First-principles data

PBEsol gives a (110)-oriented surface of Ir4CoAl5 in P4/mmm (8.4 Å thick) a surface energy σ of 2.25 J m⁻².
PBEsol gives a (010)-oriented surface of BaPbHgO2Br2 in Cm (10.3 Å thick) a surface energy σ of 0.35 J m⁻².
HSE06 predicts that the (11-20) surface of CoNiCu2 in R-3m (4.9 Å film) (remark: doubtful: it includes the strain energy of another functional's geometry) has a surface energy σ of 1.74 J m⁻².
AM05 gives a (100)-oriented surface of Tl2HgBr4 in C2/m (11.8 Å thick) a surface energy σ of 0.10 J m⁻².
PBEsol predicts that a (100)-oriented surface of SrScPt2Zn in I-4m2 (4.2 Å thick) has a surface energy σ of 1.15 J m⁻².
LDA gives a (11-20)-oriented surface of Au3Ag in P-6m2 (8.6 Å thick) (remark: doubtful: it includes the strain energy of another functional's geometry) a surface energy σ of 1.61 J m⁻².
r2SCAN predicts that the (110) surface of HfPd2Au in P4/mmm (9.7 Å film) has a surface energy σ of 1.37 J m⁻².
SG4 gives a (111)-oriented surface of La6NiSn2 in Fm-3m (11.7 Å thick) (remark: doubtful: it includes the strain energy of another functional's geometry) a surface energy σ of 0.75 J m⁻².